m-hafnium oxide, La-for-Hf substitution, net spin 3 μB at charge +2 and 2 μB at charge +1 / DFT-HSE06 (remark: the same atoms are lower as another defect; the host also self-traps holes; from an extrapolated curve; such barriers missed their lab check, and real ones can be far lower) / classical capture barrier from the configuration-coordinate curves (hole capture at charge +1) 0.17 eV / Marcus capture barrier (hole capture at charge +1) 0.18 eV